Calculated properties

the reaction Ni(tmeda)Cl2* + SiH3* → Ni(tmeda)Cl* + SiH3Cl* on Si-terminated NiSi2(111), tmeda: tetramethylethylenediamine / r2SCAN+rVV10//rev-vdW-DF2 (remark: the same calculation in rev-vdW-DF2 missed its lab check; the path may rise further; only an estimate, as no saddle converged; further bonds break past the saddle) / activation barrier from the separately adsorbed reactants: 1.12 eV
GaMe3 adsorbed on α-cristobalite SiO2(101) with 4.9 single silanols per nm², coverage 0.61 per nm², intact / RPA+rSE@PBEsol//r2SCAN+rVV10 (remark: not checked against measurements) / adsorption energy (negative if bound): -0.74 eV
adsorbed rhodium cluster of 6 atoms on clean distorted cubic TaN(100), lowest form found, unreacted with the surface / PBEsol (remark: the same calculation in r2SCAN+rVV10 missed its lab check; rests on an intact structure that is metastable against reacting with the surface; a soft, vacancy-free slab, unlike the real crystal) / binding energy per atom against isolated adatoms (positive if bound): 0.50 eV / energy per atom relative to the bulk metal: 0.94 eV / binding energy per atom against free atoms (positive if bound): 5.74 eV / energy to split into adsorbed clusters of 4 and 2 atoms: 1.12 eV / energy to split into adsorbed clusters of 3 and 3 atoms: 1.20 eV
an adlayer of CH3CH(CH3)O on Si/Ti-terminated Ti5Si3(0001), 1.44 nm² cell / rev-vdW-DF2 (remark: not checked against measurements; the program warned about an electronic state) / mean formation energy per adsorbate (0.7 per nm², against CH4(g), H2O(g) and H2(g)): -0.72 eV / mean formation energy per adsorbate (1.4 per nm², against CH4(g), H2O(g) and H2(g)): -0.68 eV / mean formation energy per adsorbate (2.8 per nm², against CH4(g), H2O(g) and H2(g)): -0.33 eV / mean formation energy per adsorbate (3.5 per nm², against CH4(g), H2O(g) and H2(g)): -0.13 eV / mean formation energy per adsorbate (4.2 per nm², against CH4(g), H2O(g) and H2(g)): 0.05 eV / mean formation energy per adsorbate (4.9 per nm², against CH4(g), H2O(g) and H2(g)): 0.25 eV
dissociative (e,2e) reaction of gas-phase RuO2F2 leading to neutral RuOF2 and the O⁺ ion / r2SCAN-D4//ωB97X-D3(BJ) (remark: not checked against measurements) / thermochemical threshold energy at 0 K: 17.87 eV
diamond cubic elemental silicon (Fd-3m), Sb_Si defect, in its lowest form at each charge / DD-r2SCAN / relaxation volume (charge +1, Fermi level at the valence band top): 11.8 Å³ / relaxation volume (charge +1, Fermi level at the conduction band bottom): 9.1 Å³ / slope of the formation energy with tensile biaxial strain in the (001) plane (charge +1, Fermi level at the valence band top): -92 meV/% / slope of the formation energy with tensile strain under uniaxial stress along [110] (charge +1, Fermi level at the valence band top): -43 meV/%
amorphous InGaZnO4, Ga atom (bonded to 4 O; 3.81 Å from the defect) at an O vacancy holding one H (charge -1; as H on metal; the missing O was bonded to 3 In and 1 Ga; nearest metals In at 1.6 Å, In at 1.8 Å, In at 2.2 Å, Zn at 3.5 Å and Ga at 3.6 Å) / HSE06 on r2SCAN geometries (remark: such values missed their lab check; a learned potential made the glass; metals trap two of the electrons, and in HSE06 such forms are almost never as stable as charge +1; the sign means little, as η is near 1) / quadrupole coupling C_Q of ⁷¹Ga: -15.6 MHz
tantalum monophosphide (I4_1md) / PBEsol on rescaled r2SCAN geometries (remark: not checked against measurements) / bulk ballistic conductance per area at 300 K (along [001]): 0.0242 ×10¹⁵ S/m²
Cu(111) (clean surface), reaction SiH2I2 → SiHI2* + H* at a full inhibitor layer of aniline (bound by aniline → C6H6N* + ½ H2; 5.4 per nm²), less one molecule per cell,, 1.48 nm² cell / r2SCAN+rVV10 (remark: not checked against measurements) / reaction energy (from the separated reactants to the adsorbed products): -0.62 eV
wurtzite aluminium nitride, Fe_i defect, neutral, 2 unpaired electrons, averaged over directions / r2SCAN + T-matrix and Boltzmann transport (remark: this method missed its lab check; leaves out scattering by the defect's spin or reorientation) / lattice thermal conductivity at 300 K (1e17 defects/cm³): 343 W/(m K) / lattice thermal conductivity at 300 K (1e18 defects/cm³): 334 W/(m K) / lattice thermal conductivity at 300 K (1e19 defects/cm³): 276 W/(m K) / lattice thermal conductivity at 300 K (1e20 defects/cm³): 141 W/(m K) / lattice thermal conductivity at 300 K (1e21 defects/cm³): 47.2 W/(m K)
gaseous Ru(CO)3(py), name: tricarbonyl(pyridine)ruthenium / binary-encounter-Bethe (BEB) theory on Hartree-Fock orbitals with an ωB97M-V threshold (remark: not checked against measurements; Hartree-Fock's electronic state may differ from DFT's) / total electron-impact ionization cross section at 50 eV: 22.8 Å² / total electron-impact ionization cross section at 70 eV: 24.8 Å² / total electron-impact ionization cross section at 100 eV: 24.8 Å² / total electron-impact ionization cross section at 200 eV: 20.6 Å² / total electron-impact ionization cross section at 500 eV: 12.6 Å² / total electron-impact ionization cross section at 1000 eV: 7.74 Å²
a-TiO2 (4.1 OH/nm²), reaction [C6H6N]* + Ru(tmm)(CO)3 → [C6H6N]Ru(tmm)(CO)2* + CO (Ru(tmm)(CO)3 = tricarbonyl(trimethylenemethane)ruthenium) at a full inhibitor layer of aniline (bound by aniline + OH* → C6H6N* + H2O; 2.7 per nm²), 1.46 nm² cell / rev-vdW-DF2//r2SCAN+rVV10 (remark: not checked against measurements; one patch of a glass that a learned potential made; the separated products may be too high) / reaction energy (from the separated reactants to the separated products): 0.42 eV